DFT results

HfTe in P-6m2, at 4 GPa; PET-OMat-S (machine-learned potential); volume: 22.8 Å³ per atom